DFT results

Formula & Space group & experimental value & Method & Remark & Result \\
\hline
Ti2ZrCN2 & I4mm & - & PET-OMat-S (machine-learned potential) & - & shear modulus (Hill average) 158.9 GPa; Young's modulus (Hill average) 392.1 GPa; elastic constant C11 464.9 GPa; elastic constant C12 168.1 GPa; elastic constant C13 127.4 GPa; elastic constant C33 436.4 GPa \\
ordered SrTe$_{0.5}$Se$_{0.5}$ & P4/mmm & - & GGA-PBE & - & shear modulus (Hill average) 24.67 GPa; Young's modulus (Hill average) 60.68 GPa; Poisson's ratio (Hill average) 0.230; longitudinal speed of sound in a polycrystal 3.933 km/s; transverse speed of sound in a polycrystal 2.329 km/s; elastic Debye temperature 235.1 K \\
3C-silicon carbide & F$\bar{4}$3m & shear modulus 168.3 GPa (β, cubic), Young's modulus 440 GPa (polycrystal, CVD, over 99.99% dense), Poisson's ratio 0.16 (β, cubic, polycrystal, CVD material), longitudinal speed of sound 11.2 km/s (cubic); SiC (phase not stated): transverse speed of sound 7.3 km/s & GFN1-xTB (tight binding) & - & shear modulus (Hill average) 137.3 GPa; Young's modulus (Hill average) 336.7 GPa; energy of mixing from C and Si in the Fd-3m structure 27.48 meV/atom; Poisson's ratio (Hill average) 0.226; longitudinal speed of sound in a polycrystal 11.46 km/s; transverse speed of sound in a polycrystal 6.819 km/s \\
MgCdZn2O4 & Cm & - & MACE-MPA-0 (machine-learned potential) & - & shear modulus (Hill average) 31.38 GPa; Young's modulus (Hill average) 85.78 GPa \\
Au$_{3}$Y$_{3}$Se$_{4}$S$_{2}$ & R3 & - & r²SCAN & - & shear modulus (Hill average) 14.29 GPa; Young's modulus (Hill average) 39.10 GPa; highest zone-centre vibration of the computed cell 291.3 cm⁻¹; energy of mixing from AuYS2 and AuYSe2 in the P3m1 structure -34.82 meV/atom; Poisson's ratio (Hill average) 0.368; longitudinal speed of sound in a polycrystal 3.239 km/s \\
Co$_{3}$Pt$_{2}$Ni$_{3}$ & P4mm & - & MACE-MPA-0 (machine-learned potential) & - & shear modulus (Hill average) 106.3 GPa; Young's modulus (Hill average) 273.2 GPa; elastic constant C11 319.3 GPa; elastic constant C12 157.0 GPa; elastic constant C13 163.8 GPa; elastic constant C33 299.6 GPa \\
BiSbSTe$_{2}$ & C2/m & - & PBE+D3 & - & shear modulus (Hill average) 16.54 GPa; Young's modulus (Hill average) 41.05 GPa \\
KNa$_{2}$AuO & P4/mmm & - & GGA-PBEsol & - & shear modulus (Hill average) 17.00 GPa; Young's modulus (Hill average) 42.56 GPa; highest zone-centre vibration of the computed cell 346.6 cm⁻¹ \\
LaSi$_{2}$NbO$_{8}$ & I$\bar{4}$m2 & - & MACE-MPA-0 (machine-learned potential) & - & shear modulus (Hill average) 54.73 GPa; Young's modulus (Hill average) 147.6 GPa; elastic constant C11 268.5 GPa; elastic constant C12 46.77 GPa; elastic constant C13 123.0 GPa; elastic constant C33 417.0 GPa \\
YAl$_{3}$N$_{4}$ & Cmmm & - & SevenNet-l3i5 (machine-learned potential) & - & shear modulus (Hill average) 80.57 GPa; Young's modulus (Hill average) 215.2 GPa; Poisson's ratio (Hill average) 0.336; longitudinal speed of sound in a polycrystal 8.336 km/s; transverse speed of sound in a polycrystal 4.146 km/s; elastic Debye temperature 642.9 K \\
NbWO$_{4}$ & Cmmm & - & PET-MAD-S 1.6 (machine-learned potential) & - & shear modulus (Hill average) 107.0 GPa; Young's modulus (Hill average) 281.4 GPa \\
ordered Hg$_{0.5}$Zn$_{0.5}$Se & P3m1 & - & GGA-PBEsol & doubtful & shear modulus (Hill average) 18.07 GPa; Young's modulus (Hill average) 48.95 GPa; elastic constant C11 76.20 GPa; elastic constant C12 45.40 GPa; elastic constant C13 39.46 GPa; elastic constant C33 105.4 GPa \\
rock-salt yttrium mononitride & Fm$\bar{3}$m & - & WC & - & shear modulus (Hill average) 127.2 GPa; Young's modulus (Hill average) 305.8 GPa; elastic constant C11 345.4 GPa; elastic constant C12 84.00 GPa; elastic constant C44 125.0 GPa; Poisson's ratio (Hill average) 0.202 \\
Sn$_{3}$GeS$_{6}$Se$_{2}$ & P1 & - & GGA-PBEsol & - & shear modulus (Hill average) 8.09 GPa; Young's modulus (Hill average) 20.37 GPa; highest zone-centre vibration of the computed cell 380.9 cm⁻¹; energy of mixing from Sn2S3Se and Ge2S3Se in the C2 structure -0.377 meV/atom; Poisson's ratio (Hill average) 0.259; longitudinal speed of sound in a polycrystal 2.520 km/s \\
ordered Ge$_{0.25}$Si$_{0.75}$ & C2/m & - & LDA & - & shear modulus (Hill average) 64.01 GPa; Young's modulus (Hill average) 155.7 GPa; Poisson's ratio (Hill average) 0.216; Vickers hardness (empirical estimate) 9.666 GPa; longitudinal speed of sound in a polycrystal 7.378 km/s; transverse speed of sound in a polycrystal 4.441 km/s \\
Fe$_{4}$Ni & C2/m & - & MEAM (force field) & - & shear modulus (Hill average) 73.32 GPa; Young's modulus (Hill average) 193.0 GPa \\
Fe$_{2}$Co$_{6}$PdPtNi$_{6}$ & I$\bar{4}$2m & - & EAM (force field) & - & shear modulus (Hill average) 60.57 GPa; Young's modulus (Hill average) 162.9 GPa; highest zone-centre vibration of the computed cell 303.6 cm⁻¹; energy of mixing from FeCo3PtNi3 and FeCo3PdNi3 in the P-4m2 structure 3.489 meV/atom; Poisson's ratio (Hill average) 0.345; longitudinal speed of sound in a polycrystal 5.024 km/s \\
half-Heusler LiGaSi & - & - & vdW-DF-C09 & doubtful: differences from other cells or methods may come from unequal k-meshes, smearings or other settings & shear modulus (Hill average) 48.04 GPa; Young's modulus (Hill average) 114.1 GPa; elastic constant C11 110.3 GPa; elastic constant C12 36.07 GPa; elastic constant C44 57.06 GPa \\
ordered Cd$_{0.5}$Hg$_{0.5}$Te & P$\bar{4}$m2 & - & PBE+D4 & doubtful & shear modulus (Hill average) 9.25 GPa; Young's modulus (Hill average) 25.64 GPa; Poisson's ratio (Hill average) 0.387; longitudinal speed of sound in a polycrystal 2.739 km/s; transverse speed of sound in a polycrystal 1.178 km/s; elastic Debye temperature 120.7 K \\
CsSrBrCl$_{2}$ & P4mm & - & PET-MAD-S 1.6 (machine-learned potential) & - & shear modulus (Hill average) 8.21 GPa; Young's modulus (Hill average) 21.25 GPa; highest zone-centre vibration of the computed cell 237.4 cm⁻¹; Poisson's ratio (Hill average) 0.295; longitudinal speed of sound in a polycrystal 2.980 km/s; transverse speed of sound in a polycrystal 1.608 km/s \\
WIrO$_{4}$ & Cmmm & - & PET-OMAD-S (machine-learned potential) & - & shear modulus (Hill average) 74.30 GPa; Young's modulus (Hill average) 204.2 GPa; Poisson's ratio (Hill average) 0.374; longitudinal speed of sound in a polycrystal 5.769 km/s; transverse speed of sound in a polycrystal 2.586 km/s; elastic Debye temperature 391.0 K \\
AuCo$_{3}$Sn$_{4}$ & P2/m & - & PET-OMat-S (machine-learned potential) & - & shear modulus (Hill average) 38.09 GPa; Young's modulus (Hill average) 101.8 GPa; highest zone-centre vibration of the computed cell 246.8 cm⁻¹; Poisson's ratio (Hill average) 0.336; longitudinal speed of sound in a polycrystal 4.038 km/s; transverse speed of sound in a polycrystal 2.006 km/s \\
Al$_{5}$SbP$_{3}$As & P1 & - & MACE-MPA-0 (machine-learned potential) & - & shear modulus (Hill average) 40.12 GPa; Young's modulus (Hill average) 104.0 GPa; highest zone-centre vibration of the computed cell 397.3 cm⁻¹; energy of mixing from Al5P4As and Al5Sb4As in the I-4 structure 20.32 meV/atom \\
SnGe2SeTe2 & P3m1 & - & LDA & - & shear modulus (Hill average) 31.65 GPa; Young's modulus (Hill average) 77.23 GPa; elastic constant C11 104.8 GPa; elastic constant C12 22.69 GPa; elastic constant C13 28.86 GPa \\